Computed values

HSE run on Ga4TiO8 in C2/m finished: calculated smallest direct gap = 4.32 eV, calculated fundamental gap including spin–orbit effects = 4.31 eV, theoretical density = 5.208 g/cc, energy above the convex hull of competing phases = 2 meV atom⁻¹